DFT results

Compound  Symmetry  System  Theory  Remark  Result
anatase TiO2  -  (112) film at +3% biaxial strain, space group C2/c, the ideal anatase cell's axes a ≤ b  r2SCAN+rVV10  this method missed its lab check; r2SCAN+rVV10 missed a lab check of how strain shifts anatase's soft mode  ω_soft (E ∥ a) 217 cm-1; soft-mode wavenumber along b 217 cm-1; soft phonon frequency for polarization along c 323 cm-1; proportion of the ionic dielectric response along a arising from the soft phonon 0.50; ratio of the soft-mode dielectric strength to the ionic permittivity along b 0.50; soft-mode fraction of the ionic dielectric tensor component ε_ion,cc 0.90
non-crystalline HfO2 with 6.7 surface OH groups per square nanometer  -  reaction O-H* + Hf(OtBu)4 → O-Hf(OtBu)3* + tBuOH (Hf(OtBu)4 = tetrakis(tert-butoxo)hafnium) at a full inhibitor layer of aniline (bound by aniline + OH* → C6H6N* + H2O; 4.2 per nm²), 1.19 nm² cell  r2SCAN+rVV10  not checked against measurements; a surface atom is drawn up, over an unknown barrier; an unconfirmed saddle; one patch of a glass that a learned potential made  transition-state level, with the zero of energy at the separated reactants 1.40 eV; change in transition-state energy on inhibition, inhibited minus uninhibited, most favourable site on each surface 3.47 eV
glassy InGaZnO4  -  Zn atom (bonded to 4 O; to 5 O without the defect; 2.14 Å from the defect) at an O vacancy (charge +2; the missing O was bonded to 1 In, 1 Ga and 1 Zn; nearest metals Ga at 2.1 Å, Zn at 2.1 Å, In at 2.5 Å, Ga at 3.0 Å and Zn at 3.4 Å)  r²SCAN  such values missed their lab check; a learned potential made the glass  zinc-67 quadrupolar coupling C_Q -23.6 MHz; EFG asymmetry parameter η 0.55
hydrogen loss from adsorbed SiH2Cl (SiH2Cl* → SiHCl* + H*) on the Ni/Si-terminated NiSi(010) slab with bulk axes b < a < c  -  -  optB88-vdW//rev-vdW-DF2  not checked against measurements  reaction energy with each species adsorbed separately -0.63 eV
4H-SiC:Te (P63mc, [Te] = 3.0×10²¹ cm⁻³, 6.25% of C sites)  -  periodic array of neutral dopants, site beside 4 Si (hexagonal), at the undoped r2SCAN lattice, site symmetry 3m, no spin-orbit coupling  HSE06 on r2SCAN geometries  not checked against measurements; another form is close in energy, and other methods may prefer it; the valence band edge is ill-defined  calculated mean energy of the Te p level in the gap (above the valence band edge) 0.64 eV; calculated bottom of the Te p level in the gap (above the valence band edge) 0.62 eV; calculated top of the Te p level in the gap (above the valence band edge) 0.68 eV; Te p gap-state occupancy 100 %; share on Te of the Te p level in the gap 43 %
4H-SiC  P63mc  Co on Si's site, 4H polytype, hexagonal (h) Si site, charge -2, 3 unpaired electrons, no free-carrier scattering, 1e20 defects/cm³  HSE06 (partly with r2SCAN force constants) + T-matrix and Boltzmann transport  the same calculation in r2SCAN missed its lab check on dopants that give free carriers; the defect's scattering is probably a little low; leaves out scattering by the defect's spin or reorientation; from a small supercell, whose images affect the defect strongly  mode-averaged phonon-defect scattering rate at 2 THz with only the interatomic force constants (IFCs) perturbed 0.069 ns⁻¹; mode-averaged phonon-defect scattering rate at 3 THz with only the interatomic force constants (IFCs) perturbed 0.36 ns⁻¹; mode-averaged phonon-defect scattering rate at 4 THz with only the interatomic force constants (IFCs) perturbed 1.2 ns⁻¹; mode-averaged phonon-defect scattering rate at 6 THz with only the interatomic force constants (IFCs) perturbed 11 ns⁻¹; mode-averaged phonon-defect scattering rate at 8 THz with only the interatomic force constants (IFCs) perturbed 100 ns⁻¹; mode-averaged phonon-defect scattering rate at 12 THz with only the interatomic force constants (IFCs) perturbed 74 ns⁻¹
clean α-Al2O3(0001) surface  -  etch step NF3(g) → F (on 1 Al) + NF2 (on 1 O) (NF3 breaking its N-F bond), 1.37 nm² cell  r2SCAN+rVV10  not checked against measurements; a lower path may exist  Ea from the adsorbed state 0.35 eV; relative energy of the transition state, with the separated reactants as zero -0.25 eV; reverse barrier 1.75 eV; effective activation energy Ea,eff (largest uphill climb from any state to a later one) 0.35 eV
the gas-phase ion-pair formation e⁻ + MoOCl3 → MoCl3⁺ + O⁻ + e⁻  -  -  B2GP-PLYP-D3(BJ)//ωB97X-D3(BJ)  not checked against measurements  thermochemical reaction threshold ΔE(0 K) 13.83 eV
dissociative ionization of gas-phase RuF2Cl by electron impact to give RuFCl⁺ + F + 2e⁻  -  -  CCSD(T)//ωB97X-D3(BJ)  not checked against measurements  thermochemical reaction threshold ΔE(0 K) 13.48 eV
the gas-phase abstraction MoCl5 + H → MoCl4 + HCl  -  -  PBE0-D3(BJ)//ωB97X-D3(BJ)  the same calculation in ωB97M-V missed its lab check on activation energies  TS enthalpy relative to isolated reactants (triplet surface, T = 298 K) -9.2 kJ/mol
amorphous In-Ga-Zn oxide (In:Ga:Zn = 1:3:6)  -  Ga atom (neighbours O at 1.83, 1.92, 1.92 and 2.12 Å; nearest metal In at 2.94 Å; 1.5 Å from the defect) at an O vacancy (charge +1; the missing O was bonded to 2 Ga and 1 Zn; nearest metals Ga at 1.5 Å, Ga at 1.6 Å, Zn at 3.0 Å, Zn at 3.1 Å and Zn at 3.5 Å)  HSE06 on r2SCAN geometries  a learned potential made the glass; this form is never the stable one in HSE06  site-projected s spin magnetisation (PAW sphere) 0.035 electrons; atomic p spin population (PAW sphere) 0.036 electrons; spin-up minus spin-down d occupation in the atom's PAW sphere 0.012 electrons
S on Ti's site in free-standing monolayer TiS3  -  -  r2SCAN+rVV10  not checked against measurements  formation energy when neutral (from α-S and hcp Ti) 6.49 eV; zero-charge formation energy in Ti-rich growth conditions 7.98 eV; zero-charge formation energy in S-rich growth conditions 2.02 eV
monoclinic ZrO2  P21/c  Ru on Zr's site, net spin 1 μB at charge -3 and 0 μB at charge -4, in a metastable form at charge -3  DD-r2SCAN  one charge is never the lowest (negative U); a lower electronic state was found; the carrier changes its orbital on the way; one vibration describes it poorly; the host also self-traps holes; such barriers missed their lab check, and real ones can be far lower  non-radiative hole-capture barrier by Marcus theory, starting from charge state -4 1.75 eV
amorphous In-Ga-Zn oxide (In:Ga:Zn = 1:4:1)  -  O atom (bonded to 3 Ga and 1 Zn; 3.07 Å from the defect) at interstitial H (charge -1; as a hydroxyl; nearest metals Ga at 2.4 Å, Zn at 2.5 Å, Zn at 2.5 Å, Ga at 2.8 Å and In at 3.0 Å)  r²SCAN  such values missed their lab check; a learned potential made the glass; it may ionize in a larger cell; metals trap two of the electrons, and in HSE06 such forms are almost never as stable as charge +1  electric quadrupole coupling constant C_Q of the O-17 nucleus 3.32 MHz; EFG asymmetry parameter η 0.31
gaseous Ti(OH)3  -  -  PBE0-D3(BJ)  -  Ti-O internuclear separation (center-ligand) 1.805 Å; central Ti atomic charge from intrinsic atomic orbitals 1.33 e; QTAIM charge on the central Ti 1.96 e
free pair of neutral phosphorus and mercury atoms  -  lowest electronic state found, relative to the separate atoms  scalar-relativistic MP2  not checked against measurements  pair interaction energy at an interatomic distance of 1.1 Å 87.58 eV; pair interaction energy at an interatomic distance of 1.2 Å 56.41 eV; pair interaction energy at an interatomic distance of 1.3 Å 36.69 eV; pair interaction energy at an interatomic distance of 1.4 Å 23.91 eV; pair interaction energy at an interatomic distance of 1.5 Å 15.52 eV; pair interaction energy at an interatomic distance of 1.6 Å 9.981 eV
gas-phase reaction Al(N(CH3)2)2(iPr-amd) → Al(N(CH3)2)2 + iPr-amd  -  iPr-amd: N,N'-diisopropylacetamidinate  r2SCAN-D4//PBE0-D3(BJ)  not checked against measurements  enthalpy of reaction at 298 K 471.0 kJ/mol
gas-phase dissociative electron attachment e⁻ + W(OMe) → W + OCH3⁻  -  -  CCSD(T)//ωB97X-D3(BJ)  not checked against measurements; includes a large, rough spin-orbit shift; a ground state's spin is unsure  thermochemical reaction threshold ΔE(0 K) 2.51 eV
bare TiN(100)  -  reaction RuO4 → RuO3* + O* at a full inhibitor layer of 1,3-dimethylimidazol-2-ylidene (bound by IMe → C5H7N2* + ½ H2; 3.4 per nm²), less one molecule per cell,, 1.78 nm² cell, gas at 10 Pa  transition-state theory on r2SCAN+rVV10  not checked against measurements; from a constrained structure, not a true saddle; its electronic state is in doubt; other bonds change too; with estimated vibrations  lg(r_net / s⁻¹) per site, competing pathways excluded, T = 150 °C 4.3; lg(r_net / s⁻¹) per site, competing pathways excluded, T = 250 °C 4.3; lg(r_net / s⁻¹) per site, competing pathways excluded, T = 350 °C 4.2
bare Ru(0001)  -  reaction Hf(NMe2)4 → C8H23HfN4* + H* (by C-H scission; Hf(NMe2)4 = tetrakis(dimethylamido)hafnium) at a full inhibitor layer of butylphosphonic acid (bound by BuPO3H2 → PC4H10O3* + ½ H2; 5.7 per nm²), 1.57 nm² cell, gas at 10 Pa  transition-state theory on optB88-vdW//r2SCAN+rVV10  not checked against measurements; a surface atom is drawn up, over an unknown barrier; from a constrained structure, not a true saddle; its electronic state is in doubt; the final products' energy is unknown; the reference layer relaxed to a lower form; with estimated vibrations  lg(r_net / s⁻¹) per site, competing pathways excluded, T = 150 °C -96.2; lg(r_net / s⁻¹) per site, competing pathways excluded, T = 250 °C -79.1; lg(r_net / s⁻¹) per site, competing pathways excluded, T = 350 °C -67.5
amorphous In-Ga-Zn oxide (In:Ga:Zn = 3:1:1)  -  In atom (bonded to 6 O; 3.34 Å from the defect) at interstitial H (charge +1; as a hydroxyl; nearest metals In at 2.4 Å, In at 2.5 Å, In at 2.6 Å, Ga at 3.1 Å and In at 3.1 Å)  LAK on r2SCAN geometries  such values missed their lab check, which had only other elements; a learned potential made the glass  quadrupole coupling constant C_Q of ¹¹⁵In 202 MHz
amorphous SiO2 with 4.1×10¹⁴ F atoms/cm²  -  reaction Si* + F* + CH4(g) → Si(CH3)* + HF(g) at a top Si atom (originally bonded to 3 O and 1 F), 1.45 nm² cell  ωB97M-V//r2SCAN+rVV10  not checked against measurements; one patch of a glass that a learned potential made  ΔE_rxn for the ligand-uptake step 1.40 eV
zinc-blende SiGe  F-43m  interstitial F, an ordered alloy, charge +1  r²SCAN  such values missed their lab check; metastable, as the same atoms form a lower defect; one k-point can split like atoms by about 0.3 eV  initial-state shift in Ge 2p core-electron binding energy (ΔCEBE) from its perfect-crystal value, for a single atom 2.0 Å from the defect center 1.23 eV; initial-state shift in Ge 2p core-electron binding energy (ΔCEBE) from its perfect-crystal value, for a single atom 3.1 Å from the defect center 0.18 eV; Ge 2p binding-energy shift from the defect-free crystal in the initial-state approximation (average of 2 atoms 3.2 Å from the defect center) 0.20 eV; Ge 2p binding-energy shift from the defect-free crystal in the initial-state approximation (average of 2 atoms 4.0 Å from the defect center) 0.33 eV; Ge 2p binding-energy shift from the defect-free crystal in the initial-state approximation (average of 2 atoms 4.1 Å from the defect center) 0.32 eV; Ge 2p binding-energy shift from the defect-free crystal in the initial-state approximation (average of 2 atoms 4.2 Å from the defect center) 0.32 eV
gas-phase AlF3···Si2H6 adduct formed prior to ligand exchange to AlHF2 and SiH3SiH2F  -  singlet  ωB97X-D3(BJ)  -  Si–F separation for the bond created by the reaction 3.09 Å; bond order (Mayer) of the Si–F bond formed on going from reactants to products 0.00